Calculated properties

We ran harmonic transition-state theory on RPBE//rev-vdW-DF2 on the reaction Rh(EtCp)(cod)* → Rh(EtCp)* + cod* on Rh(111) precovered with 7.6 O per nm² (1.57 nm² cell, cod: 1,5-cyclooctadiene) (remark: includes a transfer of charge that depends on the cell, and is probably overstated; the layer has a lower arrangement that the search missed; the search may have missed a lower arrangement of the layer; the path may rise further; only an estimate, as no saddle converged; may be too fast, as any rise to the separated fragments isn't counted; the reactant is unbound in this method, so this means little) and found that its log10 kf(200 °C) in s⁻¹ is -4.0, its log10 kf(300 °C) in s⁻¹ is -1.0 and its log10 kf(400 °C) in s⁻¹ is 1.2.
We ran harmonic transition-state theory on rev-vdW-DF2 on H2(ads) → 2 H(ads) on Mo(110) covered with 1.8 CH2CHCHCH2 nm⁻² (1.12 nm² cell) (remark: this method missed its lab check on clean surfaces' barriers; the layer has a lower arrangement that the search missed) and found that its log10 kf(200 °C) in s⁻¹ is 11.9, its log10 kf(300 °C) in s⁻¹ is 12.1, its log10 kf(400 °C) in s⁻¹ is 12.3, its base-10 logarithm of the per-site reverse rate constant in s⁻¹ at 300 °C and unit coverages is 2.5 and its log10(reaction probability per collision from the gas) at 300 °C, site blocking by the layer ignored is 0.0.
When the reaction CH3OH* → CH3O* + H* on Ru(0001) precovered with 2.9 tmm per nm² (1.02 nm² cell, tmm: trimethylenemethane) is calculated with harmonic transition-state theory on r2SCAN+rVV10//rev-vdW-DF2 (remark: the same calculation in rev-vdW-DF2 missed its lab check on clean surfaces' barriers), the log10 kf(200 °C) in s⁻¹ is 4.8, the log10 kf(300 °C) in s⁻¹ is 5.8, the log10 kf(400 °C) in s⁻¹ is 6.5, the base-10 logarithm of the per-site reverse rate constant in s⁻¹ at 300 °C and unit coverages is 1.0 and the log10(reaction probability per collision from the gas) at 300 °C, site blocking by the layer ignored is -6.6.
When the reaction Al(Me-amd)(C2H5)2* → Al(C2H5)2* + Me-amd* on Al/Cu-terminated θ-CuAl2(101) (Me-amd: N,N'-dimethylacetamidinate) is calculated with harmonic transition-state theory on rev-vdW-DF2 (remark: this method missed its lab check on barriers), the log10 kf(200 °C) in s⁻¹ is 11.5, the log10 kf(300 °C) in s⁻¹ is 11.8, the log10 kf(400 °C) in s⁻¹ is 12.0, the base-10 logarithm of the per-site reverse rate constant in s⁻¹ at 300 °C and unit coverages is 12.5 and the log₁₀ of the surface reaction probability per collision from the gas phase at 300 °C is 0.0.